Q: What does r2SCAN0 give for Ge3As4 in P-43m, No. 215?
A: The computed minimum vertical band gap is 1.438 eV.

Task: estimate the DFT-r2SCAN result for Al2GaIn2As5 in I-4m2, No. 119.
Answer: formation energy -0.48 eV per atom

Q: What does WC give for AgNb5 in Cmmm, No. 65 (under uniaxial strain of +3% in the [100] direction)?
A: The density of states within about 0.2 eV of the Fermi energy is 0.963 states/eV per atom.

Q: What does DFT-PBEsol give for ZnMo2C in P-6m2, No. 187 (remark: without LO-TO splitting)?
A: The highest phonon wavenumber at q = 0 (without LO–TO splitting) is 659 1/cm.